compound; space group; system; functional; remark; result
gas-phase dissociation Ru(allyl)Cl(CO)3⁻ (rearranged) → RuCl(CO)3⁻ + allyl; -; -; ωB97M-V//ωB97X-D3(BJ); not checked against measurements; fragmentation energy at 0 K 1.05 eV
GaInO₄Zn; P2/m, No. 10; Pt atom occupying a Ga lattice site (PtGa), Ga and Zn ordered in rows, charge +2, spin 1/2, about C1 symmetry, nucleus: Pt with 5 O at 1.85 to 2.03 Å, part of the defect and with the most spin; PBEsol on HSE06 geometries; "transition-metal guests' couplings missed their lab check; much of the isotropic part may be the PAW potential's error; the orbital term is left out, and may be large"; A_iso(¹⁹⁵Pt) -621 MHz
pristine Mo(110); -; tricarbonyl(trimethylenemethane)ruthenium adsorbed, 10 Pa gas pressure, 1.12 nm² cell; transition-state theory on r²SCAN+rVV10; the adsorbed molecule has a nearly broken bond; log10 of the equilibrium fractional coverage of the molecular (non-dissociated) precursor state at 250 °C, ignoring its reactions 0.0
Si:Te (Fd-3m, [Te] = 7.7×10²⁰ cm⁻³, 1.56% of Si sites); -; without spin-orbit coupling, periodic arrangement of neutral dopant atoms, undoped bulk r2SCAN cell dimensions; DFT (r2SCAN); not checked against measurements; root-mean-square matrix element for electron scattering by dopants, multiplied by the cell volume, at wavevector transfer 0.58 Å⁻¹ and 0.04 eV from the band edge 21 eV Å³
CSi; P6₃mc, No. 186; Li interstitial at the (4,4) quadruple Shockley stacking fault on the (0001) plane, polytype 4H, Zhdanov indices listed towards the silicon face, defect charge +1, with respect to its most favourable bulk site on whichever side of the polar fault is lower in energy; HSE06 on r²SCAN geometries (VASP); "not checked against measurements; uncertain by about 0.01 eV from the potential step across the fault"; "defect site energy at a distance of 2.2 Å from the central plane of the fault in the anion-face direction (coordination: 4 C) 0.123 eV; defect site energy at a distance of 4.7 Å from the central plane of the fault in the anion-face direction (coordination: 4 C) 0.065 eV"
H at the coherent interface of Rh(111) with Ru(0001); -; one solute atom per 0.75 nm², matched at 1:1 surface cells, rotated by 0°, Ru strained by -0.6% and -0.6%; DFT (r2SCAN); "this method missed its lab check; an idealized interface, with no sites tried inside the Ru; the host has moments that may be an artifact; the conductor would break within itself first"; "free-surface minus interface segregation energy per solute atom (Rice-Wang, negative = embrittling), with the solute on the Rh fracture surface -0.82 eV; areal change in interface separation energy caused by the solute, solute left on the Rh surface -0.18 J/m²"
SZn; F4̄3m, No. 216; shear displacement of 1/6[112̄] across the (111) slip plane, slip between the narrowly spaced planes (glide set), 3% out-of-plane compression, p–V-type work against that constant normal stress counted; DFT (r2SCAN); -; magnitude of the slip displacement vector 2.201 Å
Si(110) surface with all other surface sites capped by H; -; reaction Ge2H6(g) → Ge2H5* + H* (dissociative adsorption) at two bonded surface atoms (bare Si and bare Si), surface cell area 1.25 nm²; r²SCAN+rVV10; -; "ZPE contribution to the surface reaction barrier Ea, referenced to the adsorbed reactant -0.09 eV; ZPE correction to the apparent activation barrier, measured from the separated reactants -0.07 eV; ΔE_ZPE of adsorption, prior to reaction 0.02 eV"